First-principles data

Formula & Case & Method & Bond length from W to the ligand's phosphoryl O [Å] & Bond length from W to oxo [Å] & Bond length from W to hydroxide [Å] & Shortest bond length from W to water [Å] & Longest bond length from W to water [Å] \\
\hline
water-solvated [WO2(H2PO4)(OH)(H2O)2] complex & distorted octahedral, singlet, ligand bound by 1 phosphoryl O, protonated at phosphoryl O ×2; ligand, in any protonation state: phosphate & B3LYP-D4/C-PCM with no outer waters & 2.014 & 1.730 & 1.916 & 2.323 & 2.339 \\